CuLa2Ca (P4/mmm) by DFT-r2SCAN => ε2 at 3 eV excluding the intraband (Drude) term 5.6, ε2 at 5 eV excluding the intraband (Drude) term 4.8
Zn12CuPd3 (P4/mmm) by DFT-r2SCAN => ε2 at 3 eV excluding the intraband (Drude) term 8.8, ε2 at 5 eV excluding the intraband (Drude) term 6.6
NbIrGe (Pnma) by DFT-r2SCAN => ε2 at 0.5 eV excluding the intraband (Drude) term 40, ε2 at 0.75 eV excluding the intraband (Drude) term 42, ε2 at 1 eV excluding the intraband (Drude) term 30, ε2 at 1.25 eV excluding the intraband (Drude) term 32, ε2 at 1.5 eV excluding the intraband (Drude) term 36, ε2 at 2 eV excluding the intraband (Drude) term 27
SrBiB2O6 (C2/c) by DFT-r2SCAN => ε2 at 0.5 eV excluding the intraband (Drude) term 0.00, ε2 at 0.75 eV excluding the intraband (Drude) term 0.00, ε2 at 1 eV excluding the intraband (Drude) term 0.00, ε2 at 1.25 eV excluding the intraband (Drude) term 0.65, ε2 at 1.5 eV excluding the intraband (Drude) term 2.3, ε2 at 2 eV excluding the intraband (Drude) term 1.1
BiAgLa2 (P4/mmm) by r²SCAN+rVV10 => ε2 at 0.5 eV excluding the intraband (Drude) term 37, ε2 at 0.75 eV excluding the intraband (Drude) term 38, ε2 at 1 eV excluding the intraband (Drude) term 34, ε2 at 1.25 eV excluding the intraband (Drude) term 23, ε2 at 1.5 eV excluding the intraband (Drude) term 16, ε2 at 2 eV excluding the intraband (Drude) term 13
Bi12Pt4Sr (Im-3) by r²SCAN+rVV10 => ε2 at 0.5 eV excluding the intraband (Drude) term 99, ε2 at 0.75 eV excluding the intraband (Drude) term 47, ε2 at 1 eV excluding the intraband (Drude) term 31, ε2 at 1.25 eV excluding the intraband (Drude) term 35, ε2 at 1.5 eV excluding the intraband (Drude) term 35, ε2 at 2 eV excluding the intraband (Drude) term 23
SrCuAs2 (P4/nmm) by DFT-r2SCAN => ε2 at 0.5 eV excluding the intraband (Drude) term 39, ε2 at 0.75 eV excluding the intraband (Drude) term 19, ε2 at 1 eV excluding the intraband (Drude) term 18, ε2 at 1.25 eV excluding the intraband (Drude) term 6.3, ε2 at 1.5 eV excluding the intraband (Drude) term 3.0, ε2 at 2 eV excluding the intraband (Drude) term 1.7
SnGa6Ag8 (R-3) by DFT-r2SCAN => ε2 at 3 eV excluding the intraband (Drude) term 7.4, ε2 at 5 eV excluding the intraband (Drude) term 3.5